We ran r²SCAN+rVV10 on a Si atom (in SiH3; bonded to 3 H, and to Co and Si of the surface) of reacted SiH3Cl (split into SiH3 (on Co and Si) and Cl (on Co and Si)) on clean CoSi₂(111) with the surface stacking sequence Si/Co/Si (at a coverage of 0.91/nm²) (remark: other products may be lower) and found that its shortest Si–H bond is 1.49 Å, its max. Si-H bond distance is 1.69 Å, its r(Si_ads–Co_surf) is 2.22 Å, its Si–Si bond length to the surface is 2.45 Å and its height above the topmost non-hydrogen atom of the adsorbate-free surface is 1.7 Å.

When a Si atom (bonded to 2 H, and to 3 Cu of the surface) of intact adsorbed Si3H8 on Cu(111) (clean surface) (at a coverage of 1.14/nm²) is calculated with r²SCAN+rVV10 (remark: partly dissociated, with a bond stretched by over 18%), the shortest Si–H bond is 1.49 Å, the max. Si-H bond distance is 1.60 Å, the d_min(Si_ads–Cu_surf) is 2.28 Å, the distance from Si to the farthest surface Cu atom bonded to it is 2.33 Å and the height above the topmost non-hydrogen atom of the adsorbate-free surface is 1.8 Å.

When a Si atom (in SiH2; bonded to 2 H, and to O and Si of the surface) of reacted SiH2 (inserted into a surface Si-O bond) on amorphous SiO₂ surface with OH at an areal density of 4.1 nm⁻² (at a coverage of 0.69/nm²) is calculated with r²SCAN+rVV10 (remark: one small patch, and a learned potential made the glass; the surface is metastable, as it has a lower form; other products may be lower), the shortest Si–H bond is 1.47 Å, the max. Si-H bond distance is 1.49 Å, the r(Si_ads–O_surf) is 1.67 Å, the Si–Si bond length to the surface is 2.36 Å and the height above the topmost non-hydrogen atom of the adsorbate-free surface is -1.3 Å.

We ran r²SCAN+rVV10 on a Si atom (bonded to 3 H and N; one of 2 alike) of intact adsorbed trisilylamine on bare MgO(100) (coverage 0.71 per nm²) (remark: at best metastable, as a reacted form is lower) and found that its shortest Si–H bond is 1.48 Å, its max. Si-H bond distance is 1.50 Å, its d(Si–N) is 1.76 Å and its height above the topmost non-hydrogen atom of the adsorbate-free surface is 2.9 Å.

When a Si atom (in H8NSi3; bonded to 2 H and N, and to 3 O of the surface) of reacted trisilylamine (split into H8NSi3 (on Al and O) and H (on Al)) on bare α-Al2O3(0001) (coverage 0.73 per nm²) is calculated with r²SCAN+rVV10 (remark: other products may be lower), the shortest Si–H bond is 1.48 Å, the max. Si-H bond distance is 1.50 Å, the d(Si–N) is 2.04 Å, the d_min(Si_ads–O_surf) is 1.83 Å, the distance from Si to the farthest surface O atom bonded to it is 2.02 Å and the height above the topmost non-hydrogen atom of the adsorbate-free surface is 1.1 Å.

We ran r²SCAN+rVV10 on a Si atom (bonded to 2 H and 2 N, and to 2 Ni of the surface) of intact adsorbed SiH2(NMe2)2 on clean NiSi(010) slab (Miller indices referred to the Pnma cell with b shortest) (at a coverage of 0.89/nm²) (remark: the thin slab distorts; the surface is metastable, as it has a lower form) and found that its shortest Si–H bond is 1.65 Å, its max. Si-H bond distance is 1.68 Å, its shortest Si–N bond is 1.70 Å, its max. Si-N bond distance is 1.90 Å, its d_min(Si_ads–Ni_surf) is 2.22 Å and its distance from Si to the farthest surface Ni atom bonded to it is 2.28 Å.

We ran r²SCAN+rVV10 on a Si atom (in H7NSi3; bonded to 2 H and N, and to 2 Ni and Al of the surface) of reacted trisilylamine (split into H7NSi3 (on Al and Ni) and 2 × H (on Ni)) on clean (110) surface of NiAl (at a coverage of 1.08/nm²) (remark: other products may be lower) and found that its shortest Si–H bond is 1.49 Å, its max. Si-H bond distance is 1.68 Å, its d(Si–N) is 1.81 Å, its d_min(Si_ads–Ni_surf) is 2.22 Å, its distance from Si to the farthest surface Ni atom bonded to it is 2.38 Å and its r(Si_ads–Al_surf) is 2.58 Å.

We ran r²SCAN+rVV10 on a Si atom (bonded to 2 H and 2 Cl) of intact adsorbed SiH2Cl2 on bare amorphous InGaZnO₄ substrate (at a coverage of 0.86/nm²) (remark: one small patch, and a learned potential made the glass; at best metastable, as a reacted form is lower) and found that its shortest Si–H bond is 1.46 Å, its max. Si-H bond distance is 1.47 Å, its shortest Si–Cl bond is 2.06 Å, its max. Si-Cl bond distance is 2.10 Å and its height above the topmost non-hydrogen atom of the adsorbate-free surface is 1.4 Å.